At the r²SCAN + transition-state theory level, interstitial H in a-InGaZnO4 at a reduced density of 4.75 g/cm³ (168-atom sample no. 8) (remark: a learned potential made the glass; the activation energy is too high, to judge by measurements) shows an E_a of defect diffusion in charge state +1, 100–400 °C of 1.70 eV and a log10 D_0 (cm²/s), q = +1, 100–400 °C of -2.0.